HSEsol run on As1 Mn1 (Pnma, no. 62), at the lattice parameters of MnP finished: net moment = 1.00 μB/atom; vs experiment: unstrained As1 Mn1 (phase not stated): saturation moment per atom = 1.7 μB (saturation moment at 0 K)
DFT-LDA run on Lu2IrCo (P4/mmm) finished: net moment = 0.00 μB/atom